Ba2TiSnO6 in P4/mmm
functional: AM05
calculated band gap: 1.8 eV